{"compound": "N2O adsorbed on bare cubic TaN(100), distorted", "system": "coverage 0.65 per nm², intact", "method": "r²SCAN+rVV10", "remark": "the thin slab distorts; the surface is metastable, as it has a lower form; at best metastable, as a reacted form is lower in r2SCAN+rVV10", "shortest interfacial N-Ta bond, adsorbate N to substrate Ta [Å]": 1.89, "shortest interfacial O-Ta bond, adsorbate O to substrate Ta [Å]": 1.97, "largest-magnitude change in N-O bond length on adsorption (signed) [Å]": 0.296, "maximum change in N–N bond length upon adsorption [Å]": 0.249}